First-principles data

crystal	symmetry	system	theory	remark	substitution energy E_sub [eV]
Ge11Si	C2	As substituting for Ge (site 1 of 6), 1 in 44	rev-vdW-DF2	doubtful: it includes the strain energy of another functional's geometry	0.07
RhAlCl6	-	Pt substituting for Rh in a sheet, 1 in 4	r²SCAN+rVV10	doubtful: it includes the strain energy of another functional's geometry	1.54
Mg₂Sc₆C	Fm3̄m	C-site B, 1 out of 4	r2SCAN meta-GGA	-	1.24
LaIrPdAs2	P4/nmm	Pb substituting for As (5-fold site), 1 in 16	r²SCAN+rVV10+SOC	doubtful: it includes the strain energy of another functional's geometry	1.19
B-V2O5	C2/c	Re substituting for V, 1 in 8	r²SCAN+D3(BJ)	-	2.49
YSc₂	P3̄m1	Y-site Zr, 1 out of 9	r2SCAN meta-GGA	-	0.00
indium(II) sulfide (InS)	Pnnm	S-site I, 1 out of 16	DFT (PBEsol)	doubtful: it relaxed to a cell whose proportions differ from the given one's by over 8%	0.79
GaAl₂AsSb₂	I4̄m2	Ga-site Si, 1 out of 5	r²SCAN+SOC	-	1.73